First-principles data

| Compound | Space group | Case | Theory | Defect formation energy [eV] |
|---|---|---|---|---|
| Ca1 Ir1 O6 Sr3 | R-3c | neutral O vacancy defect (VO), O-rich | r²SCAN | 4.25 |